Compound, Symmetry, System, Method, Remark, Result
diamond-cubic Ge, -, "(N_Ge + N_Ge) complex, at the measured lattice, charge 0, D3d symmetry, local vibrational mode: the highest of 3, shared by the defect's N and N, 2-fold degenerate", r2SCAN, a nearby empty level may soften the modes too much; the cell may be too small, Δω_harm (¹⁴N → ¹⁵N at both defect N sites) -17.5 cm^-1
CH3CH(CH3)OH* dissociation to CH3CH(CH2)OH* and H* on the Mo(110) surface with 2.3 preadsorbed EtCp ligands per nm², -, lateral cell area: 1.75 nm², RPBE//rev-vdW-DF2, "the reactant is unbound in this method, so this means little", activation barrier relative to the adsorbed reactant 1.59 eV
amorphous In-Ga-Zn oxide (In:Ga:Zn = 1:4:1), -, "O atom (bonded to 1 Ga and 2 Zn; 3.04 Å from the defect) at an O vacancy (charge 0; the missing O was bonded to 1 In and 2 Ga; nearest metals In at 1.2 Å, Ga at 1.6 Å, Ga at 3.2 Å, Ga at 3.3 Å and Ga at 3.4 Å)", LAK on r2SCAN geometries, such values missed their lab check; a learned potential made the glass; includes a lasting rearrangement of the glass, ¹⁷O quadrupole coupling constant (C_Q) 5.86 MHz
β-Ga2O3, "C2/m, No. 12", "(Be_Ga + Zr_Ga) complex, charge +1, spin 1/2, on the Ga site with 4 O at a mean 1.84 Å and the Ga site with 6 O at a mean 2.00 Å, about C1 symmetry, nucleus: Zr with 6 O at 2.02 to 2.16 Å, part of the defect, 4.69 Å from the atom with the most spin", r2SCAN on HSE06 geometries, -, e²qQ/h (⁹¹Zr) -29.3 MHz; spin-up minus spin-down electron count in the atom's Voronoi cell 0.000 electrons
"OH-saturated 4H-SiC(0001), each outermost Si carrying one OH", -, "ordered monolayer of the silanetriol C6H7F9O3Si (O-H* + R-Si(OH)3 → O-Si(OH)2R* + H2O, R = 1H,1H,2H,2H-perfluorohexyl)", rev-vdW-DF2, this kind of calculation missed its lab check; on the hexagonally stacked one of this polytype's two terraces; the silanes aren't cross-linked, "optimal packing density among 2.44, 3.05 and 3.49 (lowest energy per molecule) 3.05 molecules/nm²"
Ta3N5 (amorphous), -, "reaction Ta-N + HBr → Ta-Br + H-N of one molecule with one Ta-N bond, one representative scissile bond (2.12 Å), attacked Ta centre bound to 6 N, leaving-group N bound to 4 Ta at 88°, 99° and 171° to the scissile bond", PBE0-D3(BJ) on r2SCAN+rVV10 geometries, "barely checked against measurements; a learned potential made the glass; other bonds change too; probably about 0.2 eV too low, to judge by coupled cluster on molecules; the search is unsure in glasses with a metal; leaves out any barrier to the bond's final parting", barrier height ΔE‡ relative to the infinitely separated molecule and glass 3.48 eV; activation barrier ΔE‡ referenced to the molecule's most stable precursor state at the bond 0.29 eV
WSi2, "I4/mmm, No. 139", "substrate-free layer, 4.09 nm thick, parallel to the (110) plane, 18-monolayer film, J ∥ [1-10], 300 K", RPBE on rescaled r2SCAN geometries, not checked against measurements, G_ball/W (ΔE_F = -0.2 eV) 12.4 G₀/nm; G_ball/W (ΔE_F = -0.1 eV) 10.7 G₀/nm; G_ball/W (ΔE_F = +0.1 eV) 12.9 G₀/nm; G_ball/W (ΔE_F = +0.2 eV) 12.2 G₀/nm
gaseous Te(NHMe)(NEtMe), -, name: (ethylmethylamido)(methylamido)tellurium, ωB97M-V//ωB97X-D3(BJ), not checked against measurements; the ion is at best metastable, adiabatic IP 7.09 eV
"thermal ALD of HfSi on Si-terminated HfSi(210) (axes b < c < a) from HfCp2Cl2, then SiH2I2", -, "doses: 10 Pa for 2 s then 100 Pa for 10 s, with 5 s purges", a mean-field microkinetic model on optB88-vdW//rev-vdW-DF2 (worse than guessing on published processes), "this model missed its lab check; the model has no sink for the precursor's carbon, so any that stays limits growth; no growth of HfSi, with solid SiC favoured; that may be false, as this functional puts deposition too far uphill", net number of Hf atoms deposited per unit area per cycle at 100 °C 0.00 atoms/nm²; net number of Si atoms deposited per unit area per cycle at 100 °C 0.00 atoms/nm²; net number of Hf atoms deposited per unit area per cycle at 200 °C 0.00 atoms/nm²; net number of Si atoms deposited per unit area per cycle at 200 °C 0.00 atoms/nm²; net number of Hf atoms deposited per unit area per cycle at 300 °C 0.00 atoms/nm²; net number of Si atoms deposited per unit area per cycle at 300 °C 0.00 atoms/nm²
NiSi, "Pnma, No. 62", "substrate-free layer, 1.11 nm thick, parallel to the (001) plane, 16 atomic layers, Si termination top and bottom, bulk-truncated d_12(Si–Ni) = 0.59 Å, ordered O adatoms (5.9 nm⁻²) on the top face only, 300 K, I ∥ [100]", PBEsol on rescaled r2SCAN geometries, not checked against measurements, G_ball/W (ΔE_F = -0.2 eV) 6.33 G₀/nm; G_ball/W (ΔE_F = -0.1 eV) 7.06 G₀/nm; G_ball/W (ΔE_F = +0.1 eV) 6.77 G₀/nm; G_ball/W (ΔE_F = +0.2 eV) 7.30 G₀/nm
"amorphous HfO2 with fluorine, reconstructed", -, "recoil ejection of O from the surface, O bonded to 3 Hf atoms of the slab and 3.15 Å lower than the highest atom, initial velocity along the outward normal, 1.19 nm² supercell, T = 0 K", RPBE on r2SCAN geometries, not checked against measurements; a learned potential made the glass, rigid dissociation energy for loss of neutral O (no atoms relaxed) 8.87 eV
clean GaAs(111)A-(2×2) surface, -, "reaction GaCl(g) → GaCl* (adsorption of a growth species), lateral cell area of 1.66 nm²", r2SCAN+rVV10, not checked against measurements, adsorption energy E_ad (more negative means stronger binding) -0.03 eV
"amorphous multicomponent oxide with In, Ga and Zn cations in a mole ratio of 3:2:1", -, "Ga atom (bonded to 5 O; 2.93 Å from the defect) at interstitial H (charge -1; as H on metal; nearest metals In at 1.8 Å, Ga at 2.4 Å, Ga at 2.9 Å, In at 2.9 Å and Zn at 3.0 Å)", r2SCAN, "not checked against measurements; a learned potential made the glass; usually not the lowest form at this charge; without the cell's charged background, about 0.2 eV higher per unit of positive charge; with the core hole its sign may differ", "initial-state Ga 1s binding energy relative to the average for gallium in the defect-free film -0.24 eV; initial-state contribution to the Ga 1s binding energy shift, referenced to the same atom with no defect present 0.00 eV"
a Ge dangling bond (backed by three Ge) with added F near the interface of GeO2 on Ge(001), -, 1.4 Å into the Ge from interface 2, HSE06, one site in one model; shallow levels aren't counted; a lower structure may be missing, Fermi-level-independent charge state within the band gap of Ge 0.00 e
the reaction WCl5(g) + 5/3 NH3(g) → W(s) + 5/6 N2(g) + 5 HCl(g), -, -, optB88-vdW//rev-vdW-DF2, "this method missed its lab check, putting depositions too far uphill", "ΔE_elec of reaction 2.36 eV; free energy change of the reaction at 200 °C, 1 bar of each gas -0.06 eV; free energy change of the reaction at 300 °C, 1 bar of each gas -0.46 eV; free energy change of the reaction at 400 °C, 1 bar of each gas -0.86 eV"
"loss of one H atom from adsorbed AlH3 to the Al/Ru-terminated RuAl(110) surface, leaving AlH2* and H*", -, -, RPBE//rev-vdW-DF2, this method puts whole depositions too far uphill, ΔE_rxn (species adsorbed separately) 0.07 eV
dissociation of adsorbed HCOOH into adsorbed CHOH and O on CO-precovered Ir(111) (7.8 CO per nm²), -, lateral cell area: 1.03 nm², harmonic transition-state theory on RPBE//rev-vdW-DF2, "the barrier may be too high, as the path starts above the reactants' lowest state; the layer rearranges into a higher form than its reference, and a lower one may exist; the reactant is unbound in this method, so this means little", log10 k_f(200 °C) in s⁻¹ -5.7; log10 k_f(300 °C) in s⁻¹ -2.6; log10 k_f(400 °C) in s⁻¹ -0.4
amorphous Ga-Zn oxide (Ga:Zn = 1:2), -, "O atom (bonded to 1 Ga and 2 Zn at 1.86 to 1.95 Å), defect-free, quenched sample 4", r2SCAN with semicore states, such values missed their lab check; a learned potential made the glass, ¹⁷O quadrupole coupling constant (C_Q) 4.32 MHz
P-for-Ta substitution in amorphous Ru37Ta37N26, -, mean value over the sites sampled, r2SCAN, not checked against measurements; a learned potential made the glass; only 2 sites gave a value, E_sub (vs. bulk P and bulk Ta) 1.56 eV
TMS-functionalized amorphous SiO2 with 2.1 O-TMS groups/nm² and 2.1 OH groups/nm², -, "etch step (*O)3Si(OH) + HF(g) + NH3(g) → (*O)3SiF + H2O(g) + NH3(g) (HF replacing OH, with NH3 as the proton's relay), Si center with Si-O distances of 1.60, 1.61, 1.62 and 1.65 Å before reaction, 1.62 Å bond cleaved, 1.45 nm² simulation cell", RPBE//r2SCAN+rVV10, r2SCAN+rVV10 missed its lab check on barriers; a proton is already shared or passed in the adsorbed state; one patch of a glass that a learned potential made; one site of one small amorphous model, "activation energy E_a with respect to the adsorbed reactant state 1.02 eV; overall E_a (max. rise from any state to a later one, incl. desorption) 1.02 eV"
a single Mn adatom at an A step (with a square microfacet) of Pt(111), -, -, transition-state theory on PBEsol, the same calculation in r2SCAN+rVV10 missed its lab check on barriers, terrace hopping rate per path at 25 °C 4.5e+09 s⁻¹; terrace hopping rate per path at 100 °C 1.6e+10 s⁻¹; terrace hopping rate per path at 250 °C 6.8e+10 s⁻¹
Si solute at the Mo(110)∥BLG coincidence-lattice interface, -, "most compressed Mo site substituted, 1 solute/1.12 nm², supercell of 16:22 surface cells, relative rotation 6.2°, strain in graphene -0.1% and -2.6%", r2SCAN+rVV10, "not checked against measurements; an idealized interface, with no sites tried inside the graphene", impurity segregation energy with respect to the substitutional position in bulk Mo (negative = attractive) -0.14 eV
underdense amorphous InGaZnO4 of density 5.24 g/cm³, -, "O atom (neighbours Ga at 1.82 Å (which has 4 O), Zn at 1.99 Å (5 O), In at 2.05 Å (6 O)), no defects, quench #5, broadening = 1 eV, energy calibrated to expt. ZnO peak", r2SCAN with half a core hole, not checked against measurements; a learned potential made the glass, "O K-edge absorption cross section at the 1st of 4 peaks 1.04 Mb; O K-edge XAS peak cross-section (peak 2 of 4) 0.81 Mb; O K-edge XAS peak height (absolute cross section, 3rd of 4 peaks) 0.67 Mb; O K-edge absorption cross section at the 4th of 4 peaks 0.60 Mb"
CF4 adsorbed on single-layer WS2 without a substrate, -, "adsorbed as the whole molecule, 0.72 per square nanometre", r2SCAN+rVV10, -, "total Bader charge summed over the adsorbate atoms, net of nuclear charge -0.02 e; adsorption-induced vacuum level shift -0.03 eV"
short-circuited Ru(0001)/Pca2_1-ZrO2(111)/Ru(0001) heterostructure, -, "10 cation planes thick, hcp Ru strained to fit the film, abrupt single-domain model, polarization counted from cubic fluorite, at the interface that the polarization points away from", r2SCAN+rVV10, not checked against measurements, out-of-plane separation Δz between the film's outermost cations and the electrode's terminating plane 2.89 Å; corrugation of the electrode plane nearest the film 0.15 Å; net Bader charge on the half of the electrode adjacent to the interface 1.35 e/nm²; mean O Bader charge (outermost O sites of the film) -1.25 e; maximum height of the film's O atoms above its outermost cation plane 0.98 Å
bixbyite Sc2O3, -, "Ni_Sc, at the 8a Wyckoff position with 6 O nearest neighbours, average distance 2.12 Å", HSE06, this method missed its lab check on levels, 300 K emission peak width (FWHM) for capture of a CBM electron by the 0 charge state 0.77 eV
amorphous oxide of In and Ga in the atomic ratio 1:5, -, "Ga atom (bonded to 5 O; 3.87 Å from the defect) at interstitial H (charge -1; as H on metal; nearest metals Ga at 1.6 Å, In at 2.1 Å, Ga at 3.0 Å, Ga at 3.0 Å and Ga at 3.3 Å)", LAK on r2SCAN geometries, such values missed their lab check; a learned potential made the glass; usually not the lowest form at this charge, ⁷¹Ga quadrupole coupling constant (C_Q) 13.6 MHz
hafnon (HfSiO4), -, "Co_Hf, charge 0, spin 5/2, about Cs symmetry, nucleus: O with 1 Si at 1.63 Å, 1 Co at 1.98 Å and 1 Hf at 2.23 Å, 1.98 Å from the atom with the most spin", DD-PBE0 on HSE06 geometries, -, isotropic ¹⁷O hyperfine constant A_iso -15.4 MHz; ¹⁷O anisotropic hfi parameter (A∥ − a)/2 -2.34 MHz; spin-up minus spin-down electron count in the atom's Voronoi cell 0.105 electrons
the aqueous cleavage of the Ge-Si bond of GeH(SiH3)2-SiH3 (a cluster model of SiGe) by HF2⁻ with NH4⁺, -, "3 further explicit waters, etchant at 1 mol/L, its parts already together, direct path with no adduct", ωB97M-V/SMD//B3LYP-D4, this method missed its lab check; the change with temperature is unreliable; ωB97M-V's barriers for Ge and SiGe are far above those from measured etch rates, maximum Gibbs energy rise from the reactants or any minimum to a later transition state at 80 °C 183.8 kJ mol⁻¹; log10 of the pseudo-first-order Eyring rate constant per bond in s⁻¹ at 80 °C and 1 mol/L preassociated etchant -14.3
bixbyite In2O3, Ia-3, "N on O's site next to a vacancy of In, charge +1, spin 1/2, on the In site with 6 O at a mean 2.19 Å, about C1 symmetry, nucleus: In with 5 O at 2.08 to 2.22 Å, 3.43 Å from the atom with the most spin", HSE06, "this charge is never the stable one; the sign means little, as η is near 1", e²Qq/h of ¹¹⁵In 145 MHz; asymmetry parameter of the electric-field-gradient (EFG) tensor 0.93
amorphous oxide of In and Ga in the atomic ratio 1:2, -, "Ga atom (bonded to 6 O; 3.77 Å from the defect) at an O vacancy holding one H (charge +1; as H on metal; the missing O was bonded to 1 In and 2 Ga; nearest metals Ga at 1.8 Å, Ga at 1.9 Å, In at 2.1 Å, Ga at 3.0 Å and Ga at 3.3 Å)", r2SCAN, "not checked against measurements; a learned potential made the glass; without the cell's charged background, about 0.2 eV higher per unit of positive charge; with the core hole its sign may differ", "initial-state Ga 1s binding energy relative to the average for gallium in the defect-free film -0.01 eV; initial-state contribution to the Ga 1s binding energy shift, referenced to the same atom with no defect present 0.16 eV"
TaN, "P-62m, No. 189", "Zn diffusion via vacancies, substituting for Ta, as a complex with a vacant Ta site", RPBE on r2SCAN geometries, the same calculation in r2SCAN missed its lab check; may not be converged with the cell's size, activation energy for diffusion with a frozen-in vacancy concentration 3.83 eV